{"formula": "Mn diffusion along the coincidence interface of Cu(111) with C-terminated 3C-SiC(-1-1-1)", "case": "matched at 13:9 surface cells, rotated by 13.9°, SiC strained by -1.4% and -1.4%", "xc": "RPBE", "remark": "the same calculation in r2SCAN missed its lab check; an idealized interface", "migration energy of the Mn–vacancy pair on Cu sites along [-101] [eV]": 0.66, "migration energy of the Mn–vacancy pair on Cu sites along [1-21] [eV]": 0.66}